DFT results

crystal	space group	case	theory	remark	result	experimental value
I6SnSr2	#166	-	HSE	-	computed E_gap 2.49 eV	-
Pb5S6Sn	#12	-	GGA-PBEsol	-	cell volume per atom 25.2 A^3/atom	-
Fe2Ru5Si	Pbam	-	HSE	not the ground state	cell volume per atom 13.0 A^3/atom	-
Ag2AlZn5	#55	+3% equibiaxial strain in (010)	LAK	-	N(E) within ~0.4 eV of EF 0.277 states/eV per atom	-
GeO3Zn	#148	-	N12	doubtful: it includes the strain energy of another functional's geometry	formation energy -1.55 eV atom⁻¹	-
Ag2AuSb4	#12	-	GGA-PBEsol	-	cell volume per atom 23.5 A^3/atom	-
MgO3Zr	#38	-	HSE06+BSE	-	reflectivity at 589 nm 11.67 %; real refractive index (589 nm) 2.038	-
AlAs3Ga3P	#25	uniaxial strain ε = +1.5% along [100]	GFN1-xTB (tight binding)	-	cell volume per atom 23.2 A^3/atom	-
ClGdO	#129	uniaxial strain ∥ [001]: +3%, transverse dimensions constant	HSE	-	magnetic moment 2.33 μB/atom	-
N8Pb3Si3	#174	+1.6% equibiaxial strain in (0001)	WC	doubtful: the gap is so narrow that the bands may be crossed or inverted	computed E_gap 0.04 eV	-
FeCo2Ga	Fm-3m	at 1.5 GPa	GGA-PBEsol	-	length of lattice vector a 5.647 Å; mass per unit volume 8.978 g/cc; mean distance to the closest neighbouring atom 2.445 Å; d_min(Fe–first shell) 2.445 Å; longest Fe–neighbour distance in the first coordination sphere 2.445 Å; relative volume variation -0.673 %	FeCo2Ga (Fm-3m) at ambient pressure: a = 5.737 Å (298 K)
Xe	Im-3m	-	G0W0+BSE	-	lowest direct exciton binding energy 1.578 eV; lowest dipole-allowed exciton energy 7.858 eV; n(589 nm) with excitonic effects 1.486	Xe (solid, Fm-3m): exciton binding energy = 1.02 eV (depends on the exciton model applied), refractive index = 1.49 (40 K)
Au3B2Y	#191	-	r²SCAN+rVV10	-	N(E) within ~0.2 eV of EF 0.516 states/eV per atom	-
MgCd2Te3	C2	+3% shear strain between [100] and [010]	optB88-vdW	-	directional harmonic mean hole mass ⟨1/mh*⟩⁻¹ 0.387 m_0	-
CoNiPd2Si4	#6	-3% equibiaxial strain in (001)	GGA-PBEsol	-	N(E) within ~0.4 eV of EF 0.282 states/eV per atom; elastic strain energy 26.35 meV per atom; average in-plane normal stress (+ tensile, − compressive) -10.85 GPa	-
Ga3Rh4Sc	#47	-	BLYP	doubtful: it includes the strain energy of another functional's geometry	formation energy -0.66 eV atom⁻¹	-